Computed values

With HISS, we obtain for a Si dangling bond (backed by three Si, a model of the Pb1 centre) near the interface of SiO2 on Si(001) (model 3) (1.0 Å into the Si from interface 1, total charge +1, reaction: Si-H → bare Si + H in a nearby bond) (remark: one path at one site in one model; the same calculation in HSE06 missed its lab check) an energy of the transition state relative to the neutral passivated site alone and a hole at the valence edge of Si of 2.20 eV and an energy of the final state relative to the neutral passivated site alone and a hole at the valence edge of Si of 1.57 eV.
Calculations on a Si dangling bond (backed by three Si, a model of the Pb1 centre) near the interface of Si$_{4}$O$_{5}$N$_{2}$ layer on Si(001) (1.0 Å into the Si from interface 2, total charge +1, reaction: Si-H → bare Si + H in a nearby bond) with r²SCAN (remark: one path at one site in one model; the same calculation in HSE06 missed its lab check) yield an energy of the transition state relative to the neutral passivated site alone and a hole at the valence edge of Si of 2.17 eV.